Calculated properties

According to MACE-MPA-0 (machine-learned potential), Ti3Cu4Ge2 [P-62m] has a bulk elastic modulus of 138 GPa.
According to r2SCAN+D3(BJ), NbWS4 [P2/m] has an average volume per atom of 18.8 Å3/atom.